With r2SCAN with HSE06 band edges, we obtain for F on O's site in alpha-cristobalite GeO2 in P41212 (in the growth that favours it most) a charge-state +1 formation energy (EF at the VB maximum) of -2.40 eV, a charge-state 0 formation energy (EF at the VB maximum) of 1.86 eV and a charge-state -1 formation energy (EF at the VB maximum) of 5.31 eV. With r2SCAN meta-GGA, we obtain for the (001) face of LaCo2Ge2 in I4/mmm (outermost layer Ge, subsurface 2 Co) a vacuum work function of 4.87 eV.